Calculated properties

4H-SiC with a nitrided SiO2 dielectric on its polar faces, interstitial H (charge -1; 2.5 Å into the 4H-SiC from the interface at the Si face (0001) of 4H-SiC; nearest its centre are H at 0.0 Å, Si at 1.7 Å and Si at 1.8 Å) in a stack by PBEsol on HSE06 geometries (remark: atoms' shifts narrowly missed their lab check; one small model of the interface) -> change in C 1s binding energy on introducing the defect (initial-state model, single atom, lower in value of 2 kinds of site 2.3 Å from the defect centre) -0.62 eV, initial-state C 1s core-electron binding energy shift (ΔCEBE) induced by the defect on one atom lying 2.3 Å from its centre, the higher in value of 2 classes at that radius -0.53 eV, defect-induced initial-state ΔEB(Si 2p) for one atom at a distance of 3.5 Å from the defect center -0.41 eV, defect-induced ΔEB(Si 2p) (initial state, averaged over 5 atoms 3.6 Å from the defect center) -0.43 eV